Computed values

crystal & symmetry & case & functional & remark & result \\
\hline
germanium difluoride & P2₁2₁2₁ & holes & HSE06 + spin-orbit coupling & - & Seebeck coefficient at 300 K (doping 1e+18 per cm³) 583 μV/K; Seebeck coefficient at 300 K (doping 1e+19 per cm³) 386 μV/K; Seebeck coefficient at 300 K (doping 1e+20 per cm³) 197 μV/K; Seebeck coefficient at 300 K (doping 1e+21 per cm³) 65 μV/K \\
NaH₂AsO₄·H₂O & P2₁/m & n-type conduction & HSE06 + spin-orbit coupling & - & Seebeck coefficient at 300 K (doping 1e+18 per cm³) -412 μV/K; Seebeck coefficient at 300 K (doping 1e+19 per cm³) -220 μV/K; Seebeck coefficient at 300 K (doping 1e+20 per cm³) -73 μV/K \\
ZnPSeS₂ & C2/m & holes & HSE06 + spin-orbit coupling & - & Seebeck coefficient at 300 K (doping 1e+18 per cm³) 567 μV/K; Seebeck coefficient at 300 K (doping 1e+19 per cm³) 370 μV/K; Seebeck coefficient at 300 K (doping 1e+20 per cm³) 186 μV/K; Seebeck coefficient at 300 K (doping 1e+21 per cm³) 47 μV/K \\
zinc silicate & R3̄ & n-type conduction & HSE06 + spin-orbit coupling & - & Seebeck coefficient at 300 K (doping 1e+18 per cm³) -375 μV/K; Seebeck coefficient at 300 K (doping 1e+19 per cm³) -187 μV/K; Seebeck coefficient at 300 K (doping 1e+20 per cm³) -56 μV/K \\
InGeS₃ & P3̄1m & holes & HSE06 + spin-orbit coupling & - & Seebeck coefficient at 300 K (doping 1e+18 per cm³) 637 μV/K; Seebeck coefficient at 300 K (doping 1e+19 per cm³) 439 μV/K; Seebeck coefficient at 300 K (doping 1e+20 per cm³) 242 μV/K; Seebeck coefficient at 300 K (doping 1e+21 per cm³) 68 μV/K \\
calcium metavanadate & C2/m & n-type conduction & r²SCAN + spin-orbit coupling & - & Seebeck coefficient at 300 K (doping 1e+18 per cm³) -780 μV/K; Seebeck coefficient at 300 K (doping 1e+19 per cm³) -582 μV/K; Seebeck coefficient at 300 K (doping 1e+20 per cm³) -388 μV/K; Seebeck coefficient at 300 K (doping 1e+21 per cm³) -208 μV/K \\
BiAl2Se4 & P4/nnc & holes & HSE06 + spin-orbit coupling & - & Seebeck coefficient at 300 K (doping 1e+18 per cm³) 708 μV/K; Seebeck coefficient at 300 K (doping 1e+19 per cm³) 509 μV/K; Seebeck coefficient at 300 K (doping 1e+20 per cm³) 312 μV/K; Seebeck coefficient at 300 K (doping 1e+21 per cm³) 121 μV/K \\
thallium zirconium sulfide (Tl₂ZrS₃) & P2₁/m & n-type conduction & HSE06 + spin-orbit coupling & - & Seebeck coefficient at 300 K (doping 1e+18 per cm³) -511 μV/K; Seebeck coefficient at 300 K (doping 1e+19 per cm³) -317 μV/K; Seebeck coefficient at 300 K (doping 1e+20 per cm³) -156 μV/K; Seebeck coefficient at 300 K (doping 1e+21 per cm³) -57 μV/K \\
2H-CuAlO2 & P63/mmc & holes & r²SCAN + spin-orbit coupling & - & Seebeck coefficient at 300 K (doping 1e+18 per cm³) 874 μV/K; Seebeck coefficient at 300 K (doping 1e+19 per cm³) 676 μV/K; Seebeck coefficient at 300 K (doping 1e+20 per cm³) 477 μV/K; Seebeck coefficient at 300 K (doping 1e+21 per cm³) 275 μV/K \\
barium strontium zirconium oxide (BaSr₂ZrO₅) & Immm & holes & r²SCAN + spin-orbit coupling & - & Seebeck coefficient at 300 K (doping 1e+18 per cm³) 760 μV/K; Seebeck coefficient at 300 K (doping 1e+19 per cm³) 562 μV/K; Seebeck coefficient at 300 K (doping 1e+20 per cm³) 364 μV/K; Seebeck coefficient at 300 K (doping 1e+21 per cm³) 172 μV/K \\
δ′-niobium mononitride & - & holes & HSE06 + spin-orbit coupling & - & Seebeck coefficient at 300 K (doping 1e+18 per cm³) 7 μV/K; Seebeck coefficient at 300 K (doping 1e+19 per cm³) 7 μV/K; Seebeck coefficient at 300 K (doping 1e+20 per cm³) 7 μV/K; Seebeck coefficient at 300 K (doping 1e+21 per cm³) 8 μV/K \\
CdSnGeAsP & P1 & electrons & r²SCAN + spin-orbit coupling & The undoped crystal's own electrons and holes change the coefficient by 10 μV/K or more up to 10²⁰ per cm³ at 300 K, up to 10²⁰ at 600 K and up to 10²⁰ at 900 K, and the second set's often at heavier doping and lower temperature too. Those values hang on the overlap, and on giving electrons and holes the same relaxation time. r2SCAN can close a real gap. HSE06 gives these bands a gap of 0.04 eV & Seebeck coefficient at 300 K (doping 1e+18 per cm³) -24 μV/K; Seebeck coefficient at 300 K (doping 1e+19 per cm³) -30 μV/K; Seebeck coefficient at 300 K (doping 1e+20 per cm³) -65 μV/K; Seebeck coefficient at 300 K (doping 1e+21 per cm³) -28 μV/K \\
Ta₂NiRuSn₂ intermetallic & I4̄2d & holes & HSE06 + spin-orbit coupling & - & Seebeck coefficient at 300 K (doping 1e+18 per cm³) 437 μV/K; Seebeck coefficient at 300 K (doping 1e+19 per cm³) 246 μV/K; Seebeck coefficient at 300 K (doping 1e+20 per cm³) 111 μV/K; Seebeck coefficient at 300 K (doping 1e+21 per cm³) 90 μV/K \\
C₇H₂Ag₂O₆ & C2/c & holes & r²SCAN + spin-orbit coupling & - & Seebeck coefficient at 300 K (doping 1e+18 per cm³) 611 μV/K; Seebeck coefficient at 300 K (doping 1e+19 per cm³) 413 μV/K; Seebeck coefficient at 300 K (doping 1e+20 per cm³) 222 μV/K; Seebeck coefficient at 300 K (doping 1e+21 per cm³) 80 μV/K \\
strontium lanthanum oxide (SrLa₂O₄) & Fd3̄m & holes & r²SCAN + spin-orbit coupling & The holes are so heavy that they may hop rather than move in bands, which the calculation assumes & Seebeck coefficient at 300 K (doping 1e+18 per cm³) 790 μV/K; Seebeck coefficient at 300 K (doping 1e+19 per cm³) 592 μV/K; Seebeck coefficient at 300 K (doping 1e+20 per cm³) 395 μV/K; Seebeck coefficient at 300 K (doping 1e+21 per cm³) 204 μV/K \\
bismuth indium telluride (BiInTe₂) & R3m & holes & r²SCAN + spin-orbit coupling & The undoped crystal's own electrons and holes change the coefficient by 10 μV/K or more up to 10²⁰ per cm³ at 300 K, up to 10²⁰ at 600 K and up to 10²⁰ at 900 K, and the second set's often at heavier doping and lower temperature too. Those values hang on the overlap, and on giving electrons and holes the same relaxation time. r2SCAN can close a real gap. HSE06 gives these bands no gap & Seebeck coefficient at 300 K (doping 1e+18 per cm³) 10 μV/K; Seebeck coefficient at 300 K (doping 1e+19 per cm³) 16 μV/K; Seebeck coefficient at 300 K (doping 1e+20 per cm³) 61 μV/K; Seebeck coefficient at 300 K (doping 1e+21 per cm³) 35 μV/K \\
LiAlB14 & Imma & electrons & r²SCAN + spin-orbit coupling & - & Seebeck coefficient at 300 K (doping 1e+18 per cm³) -456 μV/K; Seebeck coefficient at 300 K (doping 1e+19 per cm³) -261 μV/K; Seebeck coefficient at 300 K (doping 1e+20 per cm³) -97 μV/K; Seebeck coefficient at 300 K (doping 1e+21 per cm³) -23 μV/K \\
potassium silver niobium sulfide (K₂AgNbS₄) & Fddd & holes & HSE06 + spin-orbit coupling & - & Seebeck coefficient at 300 K (doping 1e+18 per cm³) 604 μV/K; Seebeck coefficient at 300 K (doping 1e+19 per cm³) 407 μV/K; Seebeck coefficient at 300 K (doping 1e+20 per cm³) 216 μV/K; Seebeck coefficient at 300 K (doping 1e+21 per cm³) 71 μV/K \\
silver mercury vanadium oxide (AgHgVO₄) & C2 & n-type conduction & r²SCAN + spin-orbit coupling & - & Seebeck coefficient at 300 K (doping 1e+18 per cm³) -546 μV/K; Seebeck coefficient at 300 K (doping 1e+19 per cm³) -350 μV/K; Seebeck coefficient at 300 K (doping 1e+20 per cm³) -166 μV/K; Seebeck coefficient at 300 K (doping 1e+21 per cm³) -56 μV/K \\
WMo₂Te₄Se₂ & P3m1 & holes & HSE06 + spin-orbit coupling & - & Seebeck coefficient at 300 K (doping 1e+18 per cm³) 525 μV/K; Seebeck coefficient at 300 K (doping 1e+19 per cm³) 327 μV/K; Seebeck coefficient at 300 K (doping 1e+20 per cm³) 134 μV/K; Seebeck coefficient at 300 K (doping 1e+21 per cm³) 39 μV/K \\
silver scandium hafnium sulfide (AgScHfS₄) & Imma & holes & r²SCAN + spin-orbit coupling & The undoped crystal's own electrons and holes change the coefficient by 10 μV/K or more up to 10¹⁸ per cm³ at 900 K, and the second set's often at heavier doping and lower temperature too. Those values hang on the gap, and on giving electrons and holes the same relaxation time. r2SCAN usually makes a gap too narrow. HSE06 gives these bands a gap of 1.55 eV & Seebeck coefficient at 300 K (doping 1e+18 per cm³) 466 μV/K; Seebeck coefficient at 300 K (doping 1e+19 per cm³) 277 μV/K; Seebeck coefficient at 300 K (doping 1e+20 per cm³) 139 μV/K; Seebeck coefficient at 300 K (doping 1e+21 per cm³) 55 μV/K \\
strontium platinum silicide (SrPtSi) & P2₁3 & n-type conduction & HSE06 + spin-orbit coupling & - & Seebeck coefficient at 300 K (doping 1e+18 per cm³) 6 μV/K; Seebeck coefficient at 300 K (doping 1e+19 per cm³) 6 μV/K; Seebeck coefficient at 300 K (doping 1e+20 per cm³) 6 μV/K; Seebeck coefficient at 300 K (doping 1e+21 per cm³) 6 μV/K \\
rubidium sodium bismuth fluoride (Rb₂NaBiF₆) & Fm3̄m & n-type conduction & r²SCAN + spin-orbit coupling & - & Seebeck coefficient at 300 K (doping 1e+18 per cm³) -677 μV/K; Seebeck coefficient at 300 K (doping 1e+19 per cm³) -479 μV/K; Seebeck coefficient at 300 K (doping 1e+20 per cm³) -285 μV/K; Seebeck coefficient at 300 K (doping 1e+21 per cm³) -118 μV/K \\
Mg3Nb2O8 & C2/m & electrons & r²SCAN + spin-orbit coupling & - & Seebeck coefficient at 300 K (doping 1e+18 per cm³) -699 μV/K; Seebeck coefficient at 300 K (doping 1e+19 per cm³) -501 μV/K; Seebeck coefficient at 300 K (doping 1e+20 per cm³) -310 μV/K; Seebeck coefficient at 300 K (doping 1e+21 per cm³) -151 μV/K \\